Computed values

Cu₃PS₄ (Pmn2₁) | r²SCAN+rVV10 | enthalpy of formation -0.4 eV per atom